Relaxed structures from a DFT study of Ga on As's site next to O on As's site in GaAs (F-43m)

They can include metastable forms and reference structures, such as a clean host or a free molecule. Learned potentials proposed many of the starting structures, and made any amorphous part.

A periodic cell (As126Ga129O, net moment 1 μB), relaxed in DD-r2SCAN (8.6% exact exchange):
256
Lattice="-11.3152 11.3152 11.3152 11.3152 -11.3152 11.3152 11.3152 11.3152 -11.3152" pbc="T T T"
Ga 11.319 8.489 -8.48
Ga 8.496 11.316 -8.486
As 7.081 7.059 -7.061
As 12.731 7.072 -7.068
As 9.901 9.899 -7.066
As 7.079 12.73 -7.072
Ga 11.314 5.66 -5.655
Ga 11.317 11.31 -5.651
Ga 5.65 5.654 -5.646
Ga 8.482 8.491 -5.649
As 7.055 15.551 -4.251
As 7.077 4.242 -4.23
As 12.729 4.245 -4.24
As 9.897 7.068 -4.232
As 7.054 9.907 -4.246
As 12.725 9.888 -4.23
As 9.897 12.723 -4.246
Ga 5.588 14.138 -2.892
Ga 5.682 2.826 -2.796
Ga 11.316 2.828 -2.828
Ga 16.971 2.839 -2.833
Ga 8.491 5.65 -2.81
Ga 2.826 5.664 -2.828
Ga 14.143 5.662 -2.825
Ga 5.649 8.485 -2.825
Ga 11.313 8.469 -2.805
Ga 8.474 11.316 -2.83
As 7.028 12.735 -1.453
As 1.417 1.418 -1.412
As 7.113 1.415 -1.363
As 18.399 1.426 -1.426
As 4.246 4.247 -1.409
As 9.912 4.228 -1.39
As 15.554 4.245 -1.405
As 12.724 7.041 -1.377
As 7.072 7.071 -1.411
As 4.237 9.905 -1.419
As 9.893 9.9 -1.412
As 4.233 15.553 -1.422
Ga 0.005 0.005 0.004
Ga 5.662 -0.004 0.009
Ga 11.327 0.006 0.021
Ga 2.83 2.832 0.004
Ga 14.121 2.834 -0.005
Ga 5.667 5.651 0.006
Ga 2.823 8.486 -0.013
Ga 8.488 8.481 0.004
Ga 14.136 8.49 0.006
Ga 5.652 11.316 -0.006
Ga 11.306 11.319 0.003
Ga 2.822 14.137 -0.004
Ga 8.457 14.145 -0.022
Ga 0.003 16.982 0.013
Ga 5.655 16.968 -0.004
Ga 2.83 19.797 -0.002
Ga 8.559 2.807 0.082
Ga 11.319 5.607 0.059
As 1.415 -1.416 1.415
As 7.074 -1.416 1.431
As -1.412 1.422 1.414
As 4.244 1.415 1.42
As 15.59 1.437 1.384
As 7.085 4.231 1.429
As 18.378 4.245 1.418
As 1.409 4.26 1.401
As 4.243 7.072 1.409
As 9.906 7.066 1.426
As 1.412 9.9 1.41
As 7.071 9.901 1.411
As -1.411 12.724 1.413
As 4.242 12.73 1.414
As 9.883 12.737 1.402
As 1.415 15.556 1.417
As -1.412 18.393 1.425
As 4.241 18.384 1.413
As 12.738 4.169 1.512
As 10.005 1.39 1.561
Ga 14.406 -0.296 2.538
Ga 2.832 -0.004 2.833
Ga 0.003 2.84 2.826
Ga 5.642 2.841 2.84
Ga 8.504 5.641 2.835
Ga 2.82 5.667 2.825
Ga 14.153 5.667 2.825
Ga -0.005 8.489 2.825
Ga 5.661 8.481 2.825
Ga 11.319 8.49 2.835
Ga -2.824 11.309 2.828
Ga 2.828 11.311 2.825
Ga 8.483 11.32 2.825
Ga 0.001 14.139 2.828
Ga 5.655 14.149 2.826
Ga -2.822 16.964 2.829
Ga 2.83 16.971 2.83
Ga 11.305 -2.837 2.877
Ga 8.432 0.017 2.886
Ga 16.978 2.836 2.854
Ga 11.452 2.744 3.11
As 4.245 -1.414 4.248
Ga 10.076 -1.311 4.218
As 1.411 1.413 4.241
As -1.416 4.249 4.242
As 15.47 4.177 4.241
As 4.227 4.256 4.244
As 1.407 7.078 4.243
As 7.082 7.064 4.241
As 12.728 7.072 4.248
As -1.426 9.888 4.247
As 4.245 9.898 4.242
As 9.902 9.908 4.239
As -4.234 12.719 4.248
As 1.413 12.724 4.245
As 7.071 12.735 4.241
As -1.411 15.554 4.248
As 4.248 15.566 4.246
As 7.098 -4.213 4.257
As 15.582 -1.455 4.269
As 7.046 1.452 4.278
As 9.907 4.239 4.292
O 12.506 1.822 4.51
Ga 11.422 0.351 5.38
Ga 13.883 2.762 5.541
Ga 5.673 -5.637 5.65
Ga 8.534 -2.681 5.577
Ga 8.487 8.495 5.648
Ga 11.315 -5.642 5.653
Ga 2.831 -2.828 5.662
Ga 14.086 -2.833 5.67
Ga 5.649 0.004 5.677
Ga 16.964 0.027 5.657
Ga -2.825 2.833 5.66
Ga 2.823 2.829 5.657
Ga 8.476 2.846 5.71
Ga 16.921 5.614 5.656
Ga -0.004 5.664 5.661
Ga 5.652 5.664 5.655
Ga 11.296 5.687 5.682
Ga -2.849 8.47 5.661
Ga 2.825 8.49 5.656
Ga -5.655 11.316 5.667
Ga -0.009 11.311 5.658
Ga 5.656 11.321 5.652
Ga -2.829 14.142 5.663
Ga 2.827 14.15 5.653
As 9.887 -4.199 7.026
As 12.694 -1.284 6.956
As 15.442 1.418 6.977
As 7.075 -7.06 7.071
As 12.727 -7.066 7.073
As 4.246 -4.241 7.077
As 15.548 -4.232 7.068
As 7.062 -1.41 7.079
As 4.229 1.419 7.079
As 9.947 1.457 7.064
As 1.407 4.24 7.068
As 7.052 4.263 7.09
As 12.69 4.25 7.078
As -1.424 7.072 7.079
As 4.24 7.075 7.067
As 9.888 7.097 7.086
As 15.553 7.07 7.07
As -4.242 9.901 7.082
As 1.409 9.9 7.073
As 7.078 9.909 7.06
As -7.056 12.733 7.091
As -1.416 12.727 7.079
As 4.242 12.736 7.069
Ga 11.315 -2.763 8.399
Ga 8.51 0.009 8.447
Ga 11.317 -8.48 8.489
Ga 8.501 -5.629 8.463
Ga 5.653 -2.816 8.491
Ga 2.822 -0.001 8.492
Ga 14.127 -0.02 8.466
Ga -0.005 2.821 8.482
Ga 5.652 2.825 8.493
Ga 11.285 2.857 8.521
Ga 2.832 5.647 8.475
Ga -2.843 5.655 8.488
Ga 8.483 5.665 8.495
Ga 14.143 5.65 8.477
Ga -5.656 8.481 8.491
Ga -0.004 8.49 8.495
Ga 5.677 8.482 8.463
Ga 11.319 8.496 8.491
Ga -8.482 11.318 8.491
Ga -2.824 11.312 8.504
Ga 2.831 11.316 8.478
Ga 8.496 11.317 8.477
As 9.898 -7.058 9.892
As 7.074 -4.239 9.893
As 12.717 -4.202 9.855
As 4.234 -1.414 9.908
As 9.908 -1.404 9.88
As 1.408 1.412 9.902
As 7.088 1.413 9.885
As 12.728 1.417 9.89
As -1.424 4.229 9.885
As 4.24 4.238 9.903
As 9.889 4.267 9.931
As -4.241 7.076 9.91
As 1.411 7.05 9.886
As 7.072 7.077 9.904
As 12.728 7.068 9.895
As -7.071 9.899 9.903
As -1.41 9.904 9.924
As 4.267 9.896 9.868
As 9.905 9.909 9.904
As 1.413 12.724 9.901
Ga 8.49 -8.475 11.316
Ga 5.659 -5.648 11.313
Ga 11.316 -5.631 11.288
Ga 8.493 -2.821 11.298
Ga 5.667 0 11.305
Ga 11.318 0.002 11.304
Ga 2.827 2.822 11.317
Ga 8.484 2.823 11.319
Ga -0.01 5.636 11.307
Ga 5.67 5.642 11.31
Ga 2.878 8.445 11.256
Ga -2.815 8.476 11.342
Ga 8.498 8.483 11.311
Ga 5.693 11.295 11.28
As 4.244 -4.235 12.729
As 9.897 -4.238 12.723
As 1.409 -1.409 12.733
As 7.077 -1.416 12.724
As 4.252 1.411 12.725
As -4.246 4.247 12.729
As 1.416 4.234 12.726
As 7.075 4.234 12.735
As 4.254 7.047 12.721
As -1.385 7.054 12.723
As 1.417 9.814 12.665
As 7.084 9.897 12.729
Ga 8.482 -5.652 14.143
Ga 5.66 -2.825 14.144
Ga 2.832 0.004 14.143
Ga -0.01 2.832 14.142
Ga 5.669 2.813 14.149
Ga 2.85 5.624 14.149
Ga -2.827 5.676 14.14
Ga 5.685 8.449 14.123
Ga -5.654 8.474 14.152
As 1.444 7.033 15.536
As 7.039 -4.27 15.563
As 4.246 -1.41 15.561
As 1.417 1.419 15.558
As 4.263 4.221 15.566
As -1.417 4.25 15.557
Ga 2.828 -2.825 16.971
Ga 0.003 0.005 16.971
Ga -2.829 2.838 16.97
Ga 2.833 2.829 16.986
As 1.417 -1.408 18.388
As -1.411 1.422 18.384

A periodic cell (As126Ga129O, charge -1), relaxed in DD-r2SCAN (8.6% exact exchange):
256
Lattice="-11.3152 11.3152 11.3152 11.3152 -11.3152 11.3152 11.3152 11.3152 -11.3152" pbc="T T T"
As 9.895 12.707 -9.869
Ga 11.318 8.497 -8.487
As 7.084 7.084 -7.069
As 12.729 7.072 -7.071
As 9.937 9.934 -7.065
As 7.078 12.724 -7.073
Ga 5.664 5.665 -5.656
Ga 11.316 5.659 -5.653
Ga 8.513 8.508 -5.66
Ga 5.662 11.317 -5.662
As 12.715 4.239 -4.226
As 4.245 7.072 -4.242
As 9.901 7.072 -4.236
As 15.558 7.064 -4.24
As 7.081 9.905 -4.244
As 12.739 9.888 -4.235
As 7.06 15.56 -4.229
Ga 5.664 2.844 -2.838
Ga 11.288 2.832 -2.8
Ga 16.981 2.824 -2.823
Ga 2.833 5.661 -2.81
Ga 8.479 5.66 -2.82
Ga 14.144 5.652 -2.822
Ga 5.663 8.486 -2.83
Ga 11.32 8.481 -2.823
Ga 8.503 11.323 -2.837
Ga 5.652 14.148 -2.821
Ga 2.827 16.979 -2.828
As 7.054 1.42 -1.399
As 12.725 1.417 -1.405
As 18.398 1.412 -1.412
As 4.256 4.226 -1.429
As 9.854 4.238 -1.37
As 15.563 4.24 -1.41
As 7.063 7.066 -1.401
As 12.727 7.064 -1.406
As 4.251 9.921 -1.43
As 9.903 9.9 -1.415
As 1.416 12.734 -1.415
As 7.082 12.732 -1.419
As 4.239 15.562 -1.409
Ga 0.001 0.018 0.002
Ga 11.304 0.005 0.005
Ga 14.148 2.826 0.003
Ga 2.811 2.861 0.023
Ga 5.615 5.661 0.007
Ga 11.306 5.651 0.007
Ga 2.815 8.512 -0.039
Ga 8.484 8.485 -0.002
Ga 5.664 11.318 -0.001
Ga 2.828 14.146 0.002
Ga 5.662 0.043 0.079
Ga 8.406 2.834 0.066
Ga 0.087 5.658 0.088
As 1.416 -1.408 1.416
As 9.883 1.422 1.424
As 15.568 1.4 1.4
Ga 1.406 4.137 1.407
As 12.729 4.24 1.414
As 4.245 7.134 1.404
As 9.891 7.067 1.418
As 1.407 9.912 1.407
As 7.082 9.907 1.418
As 12.725 9.902 1.413
As -1.416 12.734 1.417
As 4.246 12.732 1.414
As 1.408 15.561 1.409
As 4.25 1.48 1.491
As 6.957 4.25 1.518
Ga 2.578 5.789 2.579
Ga 5.656 -2.833 2.838
Ga 11.312 -2.826 2.829
Ga 2.828 0.017 2.829
Ga 8.466 0.01 2.832
Ga 14.149 -0.001 2.822
Ga 19.796 -0.017 2.816
Ga 11.311 2.833 2.83
Ga 16.986 2.822 2.82
Ga 0.022 2.861 2.812
Ga -2.811 5.661 2.834
Ga 8.466 5.654 2.823
Ga 14.147 5.657 2.822
Ga -0.039 8.512 2.815
Ga 5.655 8.499 2.825
Ga 11.306 8.484 2.829
Ga 2.823 11.318 2.824
Ga 8.492 11.317 2.827
Ga 0.002 14.146 2.829
Ga 5.666 14.145 2.824
Ga -2.829 16.979 2.828
Ga 2.826 16.973 2.827
Ga 5.513 2.926 3.091
As 12.725 -4.241 4.248
As 4.245 -1.414 4.245
As 9.891 -1.406 4.245
As 15.56 -1.415 4.24
As 12.733 1.42 4.233
As 9.888 4.239 4.242
As 15.566 4.246 4.236
As 6.965 6.966 4.234
As -4.243 7.072 4.246
As 1.403 7.134 4.246
As 12.727 7.065 4.235
As 4.242 9.91 4.242
As 9.859 9.861 4.248
As 1.413 12.732 4.247
As 7.077 12.732 4.244
As -1.41 15.562 4.239
As 4.241 15.556 4.242
As 7.057 1.421 4.279
As 1.49 1.48 4.25
As -1.43 4.226 4.256
As -1.431 9.921 4.251
O 4.548 3.922 4.549
Ga 3.09 2.926 5.513
Ga 5.526 5.359 5.527
Ga 11.325 0.002 5.646
Ga 14.148 2.836 5.649
Ga 0.007 5.661 5.616
Ga 11.31 5.651 5.649
Ga 8.415 8.418 5.648
Ga 11.321 -5.664 5.67
Ga 2.838 -2.833 5.657
Ga 8.495 -2.844 5.661
Ga 14.15 -2.828 5.658
Ga 0.078 0.043 5.662
Ga 5.677 -0.032 5.678
Ga -2.839 2.844 5.664
Ga 8.506 2.801 5.673
Ga -5.657 5.665 5.665
Ga -2.831 8.486 5.663
Ga 2.825 8.499 5.656
Ga 14.14 8.476 5.652
Ga -5.663 11.317 5.663
Ga -0.002 11.318 5.665
Ga 5.653 11.32 5.654
Ga 11.288 11.29 5.664
Ga -2.822 14.148 5.652
Ga 2.823 14.145 5.667
Ga 5.66 16.964 5.661
As 1.517 4.25 6.957
As 4.233 6.966 6.966
As 7.076 -7.074 7.076
As 12.73 -7.076 7.088
As 9.905 -4.249 7.079
As 7.086 -1.437 7.086
As 12.734 -1.403 7.058
As -1.399 1.42 7.054
As 4.278 1.421 7.057
As 9.919 1.401 7.082
As 15.561 1.423 7.065
As 7.057 4.198 7.057
As 12.731 4.247 7.068
As -7.07 7.084 7.084
As -1.402 7.066 7.064
As 9.886 7.06 7.06
As -4.245 9.905 7.082
As 1.418 9.907 7.083
As 7.059 9.886 7.059
As 12.724 9.879 7.06
As -7.074 12.724 7.078
As -1.42 12.732 7.082
As 4.243 12.732 7.078
As -4.229 15.56 7.061
Ga 0.066 2.834 8.407
Ga 5.648 8.418 8.416
Ga 11.322 -8.492 8.525
Ga 8.504 -5.677 8.504
Ga 5.66 -2.844 8.496
Ga 11.326 -2.818 8.474
Ga 2.831 0.01 8.467
Ga 8.494 -0.009 8.494
Ga 14.145 0.012 8.473
Ga 5.673 2.801 8.507
Ga 11.321 2.833 8.488
Ga -2.821 5.66 8.479
Ga 2.822 5.654 8.466
Ga 8.463 5.653 8.463
Ga -5.661 8.508 8.514
Ga -0.003 8.485 8.484
Ga 11.301 8.483 8.48
Ga -2.838 11.323 8.503
Ga 2.826 11.317 8.493
Ga 8.483 11.303 8.483
As 9.932 -7.045 9.932
As 7.078 -4.249 9.905
As 12.715 -4.222 9.882
As 4.244 -1.406 9.891
As 9.902 -1.418 9.903
As 1.423 1.422 9.884
As 7.081 1.401 9.919
As -1.37 4.238 9.855
As 4.242 4.239 9.889
As 9.886 4.244 9.887
As -4.237 7.072 9.902
As 1.417 7.067 9.892
As 7.06 7.06 9.887
As 12.726 7.076 9.898
As -7.066 9.934 9.938
As -1.416 9.9 9.903
As 4.247 9.861 9.86
As 9.901 9.899 9.902
As -9.87 12.707 9.896
Ga 8.524 -8.492 11.323
Ga 5.67 -5.664 11.322
Ga 2.829 -2.826 11.312
Ga 8.474 -2.818 11.326
Ga 0.004 0.005 11.304
Ga 5.646 0.002 11.325
Ga 11.311 0.006 11.311
Ga -2.8 2.832 11.288
Ga 2.829 2.833 11.311
Ga 8.487 2.833 11.322
Ga -5.653 5.659 11.317
Ga 0.006 5.651 11.306
Ga 5.648 5.651 11.311
Ga 11.306 5.662 11.307
Ga -8.488 8.497 11.319
Ga -2.823 8.481 11.32
Ga 2.828 8.483 11.306
Ga 8.48 8.483 11.302
Ga 5.664 11.29 11.288
As 7.087 -7.076 12.731
As 4.247 -4.241 12.725
As 9.882 -4.222 12.715
As 7.057 -1.403 12.735
As -1.406 1.417 12.725
As 4.233 1.42 12.734
As -4.226 4.239 12.715
As 1.413 4.24 12.73
As 7.067 4.247 12.732
As -7.072 7.072 12.729
As -1.407 7.064 12.727
As 4.234 7.065 12.728
As 9.898 7.076 12.726
As -4.235 9.888 12.74
As 1.412 9.902 12.725
As 7.059 9.879 12.725
Ga 2.821 -0.001 14.15
Ga 8.473 0.012 14.146
Ga 0.002 2.826 14.149
Ga 5.648 2.836 14.149
Ga -2.823 5.652 14.145
Ga 2.821 5.657 14.148
Ga 5.652 8.476 14.141
Ga 5.657 -2.828 14.15
As 4.239 -1.415 15.561
As 1.399 1.4 15.568
As 7.064 1.423 15.562
As -1.41 4.24 15.564
As 4.236 4.246 15.566
As -4.241 7.064 15.559
Ga -2.824 2.824 16.982
Ga 2.82 2.822 16.986
As -1.413 1.412 18.399
Ga 2.815 -0.017 19.797

A periodic cell (As126Ga129O, charge +1), relaxed in r2SCAN:
256
Lattice="-11.3358 11.3358 11.3358 11.3358 -11.3358 11.3358 11.3358 11.3358 -11.3358" pbc="T T T"
As 12.747 9.919 -9.919
Ga 11.335 8.503 -8.495
Ga 8.513 11.343 -8.504
As 12.747 7.081 -7.08
As 9.919 9.918 -7.079
As 7.099 12.759 -7.084
Ga 5.668 5.661 -5.657
Ga 11.33 5.665 -5.661
Ga 16.996 5.671 -5.669
Ga 8.5 8.502 -5.656
Ga 14.159 8.501 -5.664
Ga 11.334 11.333 -5.66
Ga 5.67 11.366 -5.668
As 4.25 7.093 -4.252
As 7.073 9.925 -4.252
As 7.073 15.586 -4.254
As 7.093 4.244 -4.234
As 12.748 4.247 -4.241
As 9.915 7.072 -4.231
As 15.582 7.086 -4.25
As 12.742 9.906 -4.237
As 9.915 12.751 -4.25
Ga 5.607 14.169 -2.893
Ga 5.691 2.832 -2.8
Ga 11.334 2.825 -2.823
Ga 16.999 2.842 -2.836
Ga 8.504 5.648 -2.803
Ga 14.163 5.668 -2.826
Ga 5.665 8.502 -2.831
Ga 11.331 8.483 -2.809
Ga 8.493 11.337 -2.834
Ga 2.839 17.004 -2.841
As 7.043 12.757 -1.456
As 1.417 1.422 -1.415
As 7.126 1.41 -1.36
As 12.748 1.405 -1.4
As 18.435 1.431 -1.431
As 9.93 4.216 -1.368
As 4.253 4.255 -1.411
As 15.583 4.253 -1.408
As 7.088 7.083 -1.41
As 12.746 7.053 -1.379
As 4.241 9.925 -1.433
As 9.912 9.919 -1.413
As 4.243 15.584 -1.425
Ga 0.001 0.007 0.002
Ga 5.667 0.005 0.021
Ga 11.347 -0.013 0.036
Ga 2.828 2.843 0
Ga 14.15 2.837 -0.001
Ga 5.675 5.664 0.004
Ga 2.825 8.506 -0.02
Ga 8.505 8.499 0.005
Ga 5.659 11.339 -0.011
Ga 11.327 11.338 0.004
Ga 2.829 14.165 -0.005
Ga 8.475 14.167 -0.023
Ga 0.003 17.011 0.01
Ga 5.664 17 -0.003
Ga 2.825 19.835 -0.003
Ga 8.562 2.787 0.107
Ga 11.338 5.618 0.064
As 4.242 1.421 1.426
As 15.625 1.441 1.389
As 7.098 4.241 1.437
As 1.407 4.274 1.398
As 4.247 7.087 1.407
As 9.926 7.082 1.43
As 1.415 9.918 1.41
As 7.081 9.92 1.411
As -1.413 12.745 1.413
As 4.247 12.751 1.414
As 9.902 12.758 1.406
As 1.414 15.581 1.416
As 7.078 15.584 1.413
As -1.414 18.424 1.425
As 4.233 18.412 1.408
As 7.091 -1.423 1.459
As 12.763 4.179 1.514
As 10.027 1.341 1.624
Ga 14.441 -0.289 2.553
Ga 2.823 -0.001 2.839
Ga -0.002 2.851 2.828
Ga 5.627 2.87 2.836
Ga 2.817 5.687 2.825
Ga 8.52 5.659 2.842
Ga 14.182 5.682 2.831
Ga -0.006 8.507 2.829
Ga 5.668 8.5 2.827
Ga 11.344 8.508 2.838
Ga -2.826 11.327 2.831
Ga 2.832 11.331 2.83
Ga 8.497 11.34 2.83
Ga -0.001 14.162 2.832
Ga 5.663 14.169 2.832
Ga -2.824 16.99 2.831
Ga 2.825 16.998 2.835
Ga 11.374 -2.895 2.911
Ga 17.017 2.845 2.857
Ga 8.363 0.042 2.959
Ga 11.479 2.763 3.12
Ga 10.162 -1.287 4.196
As 1.406 1.421 4.249
As 15.513 4.197 4.245
As 7.092 7.082 4.248
As 4.251 9.917 4.249
As 9.922 9.927 4.246
As 7.08 12.755 4.25
As 15.624 -1.457 4.278
As 4.24 -1.416 4.256
As 7.018 1.495 4.318
As -1.419 4.263 4.25
As 4.223 4.276 4.256
As 9.928 4.257 4.301
As 1.407 7.096 4.251
As 12.757 7.09 4.256
As -1.427 9.906 4.255
As -4.236 12.738 4.256
As 1.413 12.745 4.252
As -1.413 15.579 4.256
As 4.246 15.586 4.25
As -4.236 18.404 4.262
O 12.551 1.84 4.521
Ga 11.48 0.4 5.38
Ga 8.475 -2.714 5.528
Ga 13.936 2.79 5.559
Ga 14.133 -2.838 5.679
Ga 5.626 0.013 5.695
Ga -2.827 2.845 5.673
Ga 2.817 2.84 5.667
Ga 8.494 2.876 5.73
Ga 16.962 5.633 5.671
Ga -0.006 5.679 5.672
Ga 5.659 5.682 5.665
Ga 11.322 5.707 5.693
Ga -2.851 8.489 5.673
Ga 2.829 8.507 5.667
Ga 8.501 8.513 5.658
Ga -5.662 11.336 5.677
Ga -0.009 11.33 5.67
Ga 5.663 11.339 5.665
Ga -2.832 14.164 5.674
Ga 2.826 14.169 5.669
As 12.716 -1.286 6.946
As 9.916 -4.17 6.99
As 15.482 1.426 6.989
As 7.086 -7.075 7.076
As 12.753 -7.082 7.086
As 7.083 -1.397 7.067
As 4.22 1.43 7.1
As 9.969 1.462 7.063
As 1.406 4.254 7.084
As 7.06 4.282 7.108
As 12.72 4.268 7.09
As -7.084 7.088 7.087
As -1.426 7.088 7.095
As 4.246 7.091 7.082
As 9.906 7.114 7.097
As -4.248 9.919 7.098
As 1.412 9.92 7.09
As 7.089 9.928 7.074
As -1.418 12.748 7.095
As -7.067 12.755 7.106
As 4.246 12.757 7.087
Ga 8.507 -5.621 8.449
Ga 11.336 -2.752 8.405
Ga 11.336 -8.496 8.5
Ga 14.168 -5.66 8.499
Ga 5.665 -2.827 8.491
Ga 2.818 -0.002 8.51
Ga 8.536 0.011 8.457
Ga 14.154 -0.006 8.471
Ga -0.004 2.831 8.501
Ga 5.662 2.833 8.508
Ga 11.316 2.868 8.53
Ga -2.844 5.671 8.511
Ga 2.839 5.658 8.492
Ga 8.501 5.683 8.511
Ga -5.661 8.5 8.513
Ga 0 8.504 8.513
Ga 5.686 8.497 8.482
Ga 11.34 8.515 8.505
Ga -8.494 11.341 8.51
Ga -2.827 11.331 8.52
Ga 2.833 11.333 8.502
Ga 8.512 11.336 8.492
As 9.916 -7.053 9.887
As 7.09 -4.24 9.9
As 12.737 -4.205 9.86
As 4.249 -1.415 9.914
As 9.928 -1.404 9.894
As 1.407 1.415 9.923
As 7.105 1.413 9.893
As 12.751 1.421 9.903
As -1.425 4.242 9.912
As 4.249 4.247 9.922
As 9.908 4.273 9.941
As -4.245 7.094 9.941
As 1.416 7.064 9.909
As 7.088 7.093 9.922
As 12.748 7.082 9.911
As -7.08 9.917 9.932
As -1.412 9.92 9.947
As 4.273 9.914 9.894
As 9.923 9.928 9.921
Ga 8.504 -8.478 11.324
Ga 5.671 -5.657 11.329
Ga 11.333 -5.634 11.301
Ga 2.831 -2.832 11.336
Ga 8.51 -2.824 11.316
Ga 5.683 -0.002 11.319
Ga 11.342 0.004 11.324
Ga 2.837 2.822 11.335
Ga 8.505 2.825 11.334
Ga 0 5.646 11.335
Ga 5.689 5.649 11.326
Ga 2.888 8.453 11.285
Ga 8.516 8.5 11.332
Ga 5.707 11.316 11.302
Ga -2.811 8.495 11.373
As 9.92 -9.901 12.744
As 4.256 -4.241 12.748
As 9.916 -4.243 12.742
As 7.092 -1.419 12.744
As 4.266 1.41 12.744
As 4.275 7.055 12.744
As 1.424 9.825 12.71
As 7.08 -7.076 12.751
As 1.418 -1.411 12.752
As 1.425 4.235 12.75
As 7.094 4.237 12.754
As -1.382 7.07 12.762
As 7.102 9.917 12.752
Ga 5.705 8.463 14.148
Ga 8.5 -5.658 14.168
Ga 5.673 -2.829 14.169
Ga 2.843 0.002 14.166
Ga -0.004 2.83 14.166
Ga 5.69 2.81 14.17
Ga 2.882 5.612 14.162
Ga -2.829 5.666 14.156
Ga -5.697 8.487 14.168
As 7.057 -4.273 15.59
As 4.258 -1.412 15.589
As 1.425 1.418 15.585
As 4.285 4.217 15.595
As -1.418 4.25 15.583
As 1.488 7.013 15.576
As -4.257 7.086 15.568
Ga 2.839 -2.827 17.005
Ga 0.007 0.004 17.002
Ga -2.835 2.835 16.998
Ga 2.842 2.831 17.014
Ga 0.006 5.671 16.99
As 1.425 -1.41 18.424
As -1.413 1.422 18.416
